Q: What does N12 give for rhombohedral Sr$_{8}$CuN$_{4}$ (R$\bar{3}$m)?
A: The average DOS within approximately ±0.4 eV of the Fermi level is 0.288 states/eV per atom.

Task: estimate the r2SCAN+D3(BJ) result for rhombohedral NbP$_{6}$O$_{12}$ (R$\bar{3}$) (+1.2% biaxial strain parallel to (0001)).
Answer: average DOS within approximately ±0.4 eV of the Fermi level 0.282 states/eV per atom, elastic strain energy 0.057 meV per atom and average in-plane stress (σ$_{xx}$ + σ$_{yy}$)/2 (tensile > 0) 0.443 GPa

Q: What does v2-sregTM give for monoclinic MnGeSe$_{4}$ (P2/m) (opposite spins on successive (010) layers)?
A: The average DOS within approximately ±0.4 eV of the Fermi level is 0.332 states/eV per atom and the maximum spin magnetic moment on a single atom is 2.789 μB.

Q: What does DFT-r2SCAN give for tetragonal FeCo$_{3}$Ni$_{12}$ (P4/mmm)?
A: The average DOS within approximately ±0.4 eV of the Fermi level is 1.003 states/eV per atom, the near-E$_{F}$ spin polarization is -72.03 % and the maximum spin magnetic moment on a single atom is 3.111 μB.